BN (space group F-43m), Si on B's site next to a vacancy of B, charge 0, spin 1, about Cs symmetry, nucleus: N with 3 B at 1.50 to 1.52 Å, 2.8 Å from the atom with the most spin, mean of 2 alike by PBEsol on HSE06 geometries => isotropic hyperfine parameter A<sub>iso</sub> of ¹⁴N 16.7 MHz, nitrogen-14 anisotropic hyperfine parameter (A∥ − a)/2 10.6 MHz, ¹⁴N NQCC 0.57 MHz, net spin within the atom's Voronoi cell 0.408 electrons
hexagonal La<sub>2</sub>O<sub>3</sub> (space group P-3m1, No. 164), N<sub>O</sub>-N<sub>O</sub>, charge +1, spin 1/2, on the O site with 6 La at a mean 2.73 Å and the O site with 4 La at a mean 2.39 Å, about Cs symmetry, nucleus: N with 1 N at 1.36 Å and 6 La at 2.65 to 2.94 Å, part of the defect and with the most spin by PBEsol on HSE06 geometries (remark: this charge is never the stable one) => isotropic hyperfine parameter A<sub>iso</sub> of ¹⁴N 7.66 MHz, nitrogen-14 anisotropic hyperfine parameter (A∥ − a)/2 19.4 MHz, ¹⁴N NQCC -2.96 MHz, net spin within the atom's Voronoi cell 0.427 electrons
monoclinic HfO<sub>2</sub>, Zr<sub>Hf</sub>-N<sub>i</sub>, charge +2, spin 1/2, about C1 symmetry, nucleus: N with 2 O at 1.35 to 1.36 Å, 1 Zr at 2.40 Å and 3 Hf at 2.59 to 2.93 Å, part of the defect and with the most spin by PBEsol on HSE06 geometries => isotropic hyperfine parameter A<sub>iso</sub> of ¹⁴N 26.4 MHz, nitrogen-14 anisotropic hyperfine parameter (A∥ − a)/2 37.6 MHz, ¹⁴N NQCC 5.04 MHz, net spin within the atom's Voronoi cell 0.607 electrons
hexagonal GaN, In<sub>Ga</sub>-V<sub>Ga</sub>, charge -1, spin 1, about Cs symmetry, nucleus: N with 3 Ga at 1.92 to 1.93 Å, with the most spin, mean of 2 alike by PBEsol on HSE06 geometries => isotropic hyperfine parameter A<sub>iso</sub> of ¹⁴N 12.5 MHz, nitrogen-14 anisotropic hyperfine parameter (A∥ − a)/2 14.5 MHz, ¹⁴N NQCC 2.33 MHz, net spin within the atom's Voronoi cell 0.641 electrons
beta-Si3N4 (space group P63/m), Os on Si's site, charge -1, spin 1/2, about Cs symmetry, nucleus: N with 2 Si at 1.66 to 1.68 Å and 1 Os at 2.01 Å, 2.01 Å from the atom with the most spin, mean of 2 alike by r2SCAN on HSE06 geometries (remark: in a test radical the isotropic part was over 25% off the all-electron value) => isotropic hyperfine parameter A<sub>iso</sub> of ¹⁴N 4.30 MHz, nitrogen-14 anisotropic hyperfine parameter (A∥ − a)/2 3.62 MHz
wurtzite AlN (space group P6<sub>3</sub>mc, No. 186), Na<sub>Al</sub> center, charge -1, spin 1/2, about Cs symmetry, nucleus: N with 4 Al at 1.88 to 1.90 Å, 2.83 Å from the atom with the most spin, mean of 2 alike by DD-PBE0 on HSE06 geometries => isotropic hyperfine parameter A<sub>iso</sub> of ¹⁴N 3.55 MHz, nitrogen-14 anisotropic hyperfine parameter (A∥ − a)/2 2.73 MHz, ¹⁴N NQCC -0.07 MHz, net spin within the atom's Voronoi cell 0.046 electrons
diamond (C), N<sub>C</sub>-S<sub>C</sub>, charge +2, spin 1/2, about C3v symmetry, nucleus: N with 3 C at 1.49 Å and 1 S at 1.98 Å, part of the defect and with the most spin by HSE06 => isotropic hyperfine parameter A<sub>iso</sub> of ¹⁴N 98.9 MHz, nitrogen-14 anisotropic hyperfine parameter (A∥ − a)/2 28.7 MHz, ¹⁴N NQCC -2.42 MHz, η<sub>EFG</sub> 0.00, net spin within the atom's Voronoi cell 0.454 electrons, s contribution to the site's PAW-sphere spin magnetisation 0.037 electrons
cubic Y<sub>2</sub>O<sub>3</sub>, Ge<sub>Y</sub>-N<sub>O</sub>, charge -1, spin 1/2, on the Y site with 6 O at a mean 2.28 Å, about C1 symmetry, nucleus: N with 1 Ge at 1.82 Å and 3 Y at 2.30 to 2.41 Å, part of the defect, 1.82 Å from the atom with the most spin by PBEsol on HSE06 geometries (remark: this charge is never the stable one) => isotropic hyperfine parameter A<sub>iso</sub> of ¹⁴N 23.5 MHz, nitrogen-14 anisotropic hyperfine parameter (A∥ − a)/2 7.74 MHz, ¹⁴N NQCC 2.05 MHz, net spin within the atom's Voronoi cell 0.159 electrons
sinoite (Si<sub>2</sub>N<sub>2</sub>O), Cr<sub>Si</sub> center, charge 0, spin 1, about C1 symmetry, nucleus: N with 2 Si at 1.71 Å and 1 Cr at 1.83 Å, 1.83 Å from the atom with the most spin by PBEsol on HSE06 geometries => isotropic hyperfine parameter A<sub>iso</sub> of ¹⁴N -4.14 MHz, nitrogen-14 anisotropic hyperfine parameter (A∥ − a)/2 -0.87 MHz, ¹⁴N NQCC -1.27 MHz, net spin within the atom's Voronoi cell 0.044 electrons
wurtzite ZnO (space group P63mc), Cu on Zn's site next to N on O's site, charge +3, spin 1/2, about Cs symmetry, nucleus: N with 1 O at 1.25 Å and 1 Cu at 1.88 Å, part of the defect and with the most spin by PBEsol on HSE06 geometries (remark: may be spin-contaminated) => isotropic hyperfine parameter A<sub>iso</sub> of ¹⁴N 13.0 MHz, nitrogen-14 anisotropic hyperfine parameter (A∥ − a)/2 -19.8 MHz, ¹⁴N NQCC -3.30 MHz, net spin within the atom's Voronoi cell 0.686 electrons
α-Al<sub>2</sub>O<sub>3</sub>, N<sub>O</sub>-Cu<sub>i</sub>, charge +3, spin 3/2, about C1 symmetry, nucleus: N with 1 Cu at 1.93 Å and 4 Al at 1.96 to 2.27 Å, part of the defect and with the most spin by HSE06 => isotropic hyperfine parameter A<sub>iso</sub> of ¹⁴N 9.99 MHz, nitrogen-14 anisotropic hyperfine parameter (A∥ − a)/2 -9.34 MHz, net spin within the atom's Voronoi cell 1.061 electrons, s contribution to the site's PAW-sphere spin magnetisation 0.025 electrons, p-projected spin magnetization within the atom's PAW sphere 0.746 electrons